Calculated properties

1. Mg₂TiIn₃S₈ (R3̄m), Ca_Mg, 1 out of 4: PBEsol+DMFT largest lasting moment of a d shell in the paramagnet 0.954 μB, largest instantaneous moment of a d shell 1.516 μB